Calculated properties

In4CN2O (I-42m) was studied in PET-OMAD-S (machine-learned potential), where its volume per atom equals 15.9 Å³/atom.
SnSi2 (I-4m2) (-1% biaxial strain in the (001) plane) was studied in PET-OMat-S (machine-learned potential), where its volume per atom equals 24.8 Å³/atom.